First-principles data

[r2SCAN+rVV10 with HSE06 band edges] 1L-Bi2Se3 in contact with Rh(100) (remark: the sheet didn't stay whole; this method failed a lab check: a barrier's change between two contacts, against spectra): p-type barrier height = 1.446 eV
[r2SCAN with HSE06 band edges] ScGe on c-BN(110) (remark: this method failed its lab check): n-type barrier height = 2.70 eV, p-type barrier height = 3.08 eV
[r2SCAN+rVV10] SiC(110) [F-43m]/tetragonal PdS(001) interface: work of separation W_sep = 1.76 J/m², smallest cross-interface atomic separation = 2.08 angstrom, dipole-induced potential shift at the interface = 0.21 eV
[r2SCAN+rVV10] tetragonal Cu2HgSiTe4(110)/orthorhombic Ag2SeO4(011) interface: work of separation W_sep = 0.71 J/m², smallest cross-interface atomic separation = 1.95 angstrom, dipole-induced potential shift at the interface = -0.50 eV